{"compound": "Be1 Bi1 Rb1 S3", "space_group": "P2_1/m", "method": "r2SCAN+rVV10", "cell volume per atom [Å³ per atom]": 27}